First-principles data

crystal; system; functional; remark; result
hydroxylated m-ZrO₂(001) at a bridging OH coverage of 7.5 nm⁻²; "N atom (in C6H16HfN2; bonded to 2 C and Hf) of the adsorbed product of the step O-H* + O-Hf(NEtMe)3* → (O)2Hf(NEtMe)2* + HNEtMe (earlier: Hf(NEtMe)4 binds at O-H and loses NEtMe as HNEtMe), surface concentration Γ = 0.93 nm⁻²"; r2SCAN on r2SCAN+rVV10 geometries; the product may have lower forms; "initial-state Bader charge of N (no core hole) -1.31 e; Bader charge on core-ionised N, counting the hole's positive charge -1.21 e; extra electrons in the adsorbate's Bader volumes with the core hole relative to the ground state (overestimate of charge transfer) 0.22"
ClF₃ adsorbed on the bare (111) facet of Ni; coverage 1.20 per nm², reacted: split into Cl (on Ni) and 3 × F (on Ni), 3 Cl-F bonds opened; vdW-DF2; the same calculation in r2SCAN+rVV10 missed its lab check; reactive chemisorption energy, gas-phase reference (negative = exothermic) -8.79 eV